{"compound": "2H-MoSe2", "space_group": "P63/mmc", "system": "Er on Mo's site", "method": "HSE06", "distance from the Er atom to its nearest neighbour, Se (charge -3) [Å]": 2.68, "displacement of the Er atom from the lattice site (charge -3) [Å]": 0.01}